DFT results

Calculations on Y<sub>3</sub>ReO<sub>7</sub> [C222<sub>1</sub>, orthorhombic] with DFT (r2SCAN) yield a relative change in magnetic moment per unit volumetric strain, (dM/M)/(dV/V) of 0.12 and an incompressibility K of 148 GPa. With r2SCAN+U, we obtain for Cu3TiO4 [P2/m] a 3d-projected electron count per Cu site in the occupied bands of 9.5, a centroid of the occupied Cu 3d PDOS (E<sub>VBM</sub> = 0) of -1.84 eV, a 3d-projected electron count per Ti site in the occupied bands of 1.9, a centroid of the occupied Ti 3d PDOS (E<sub>VBM</sub> = 0) of -5.01 eV, a 2p-projected electron count per O site in the occupied bands of 5.1 and a centroid of the occupied O 2p PDOS (E<sub>VBM</sub> = 0) of -4.65 eV. With DFT (r2SCAN), we obtain for Mg<sub>4</sub>Ag<sub>3</sub>Ga<sub>2</sub> [C2/m, monoclinic] a 450 nm reflectance of 76 %, a 550 nm reflectance of 75 %, a 633 nm reflectance of 76 % and a 650 nm reflectance of 76 %. Calculations on triple perovskite NaBa<sub>3</sub>Os<sub>2</sub>O<sub>9</sub> with DFT (r2SCAN) yield a ratio of absorption cross-section to particle volume for a small sphere suspended in water at wavelengths of 400 to 700 nm of 8.5 μm²/μm³ and a ratio of absorption cross-section to particle volume for a small sphere suspended in water at wavelengths of 700 to 1350 nm of 3.1 μm²/μm³. Calculations on NaNiMnTe<sub>3</sub> [P2<sub>1</sub>/m, monoclinic] with DFT (r2SCAN) yield a modulus of the nickel nuclear quadrupole coupling e²Qq/h of 7.47 MHz, a highest Ni NQR frequency of 3.76 MHz, a V<sub>zz</sub>(Mn) of 1.18 ×10²¹ V/m², a η<sub>Q</sub>(Mn) of 0.16, a modulus of the manganese nuclear quadrupole coupling e²Qq/h of 9.41 MHz and a highest Mn NQR frequency of 2.81 MHz. With DFT (r2SCAN), we obtain for K6Au2HgO [C2/m] an atomic volume of 34.0 Å³/atom. With DFT (r2SCAN), we obtain for Ag<sub>3</sub>ZnGa<sub>2</sub> [Pmmn, orthorhombic] a PDOS(E<sub>F</sub>) of silver 4d orbitals per eV per atom of Ag of 0.050, a PDOS(E<sub>F</sub>) of zinc 3d orbitals per eV per atom of Zn of 0.007, a PDOS(E<sub>F</sub>) of gallium 4s orbitals per eV per atom of Ga of 0.10 and a PDOS(E<sub>F</sub>) of gallium 4p orbitals per eV per atom of Ga of 0.36. Calculations on MoI<sub>3</sub> (molybdenum(III) iodide) [P6<sub>3</sub>/mcm, hexagonal] with r2SCAN+U+rVV10 yield an energy above the ground-state hull of 26 meV atom⁻¹, a crystallographic density D<sub>x</sub> of 5.27 g/cm3 and a formation energy with SOC of -0.450 eV/atom. In experiments on MoI3 (phase not stated), the formation enthalpy is -113 kJ/mol, or -0.293 eV/atom. Calculations on In<sub>2</sub>SnSe<sub>3</sub> [P2<sub>1</sub>/m, monoclinic] with r2SCAN+rVV10 yield a shear modulus G of 12.1 GPa, a modulus of elasticity of 31.5 GPa, a Poisson ratio of 0.30, a crystallographic density D<sub>x</sub> of 5.66 g/cm3, an incompressibility K of 25.1 GPa and a universal anisotropy index A^U of 3.1. With r2SCAN with spin–orbit coupling, we obtain for RbMgAsO<sub>4</sub>·6H<sub>2</sub>O [Pmn2<sub>1</sub>, orthorhombic] a r2SCAN-calculated gap including spin-orbit effects of 5.10 eV. Calculations on Y<sub>2</sub>BiTeO<sub>8</sub> [Cmmm, orthorhombic] with DFT (r2SCAN) yield a wavelength of the dip in reflectivity of 420 nm and a reflectivity at the dip wavelength of 10 %. With hybrid DFT (HSE06), we obtain for Rb<sub>2</sub>TcOCl<sub>5</sub> [I4mm, tetragonal] a calculated electronic band gap of 2.20 eV. Calculations on TaMoS4 [Cm] with r2SCAN+rVV10 yield a mean Bader effective charge Q<sub>B</sub> of Ta of 1.89 e, a mean Bader effective charge Q<sub>B</sub> of Mo of 1.30 e and a mean Bader effective charge Q<sub>B</sub> of S of -0.80 e. With r2SCAN+rVV10 shifted to the HSE06 gap, we obtain for KThSb2Se6 [P21/c] a n(589 nm) at 26° from c of 3.95, a refractive index along the b axis at 589 nm of 3.75 and a principal refractive index at 589 nm (24° from a) of 4.43. Calculations on TiPdCu [I4mm, tetragonal] with DFT (r2SCAN) yield a C<sub>11</sub> of 200 GPa, a C<sub>12</sub> of 177 GPa, a C<sub>13</sub> of 122 GPa, a C<sub>33</sub> of 301 GPa, a C<sub>44</sub> of 78.6 GPa and a C<sub>66</sub> of 122 GPa. Calculations on L21 Cu<sub>2</sub>HfAl with DFT (r2SCAN) yield an electronic density of states at the Fermi level N(E<sub>F</sub>) of 0.28 per eV per atom.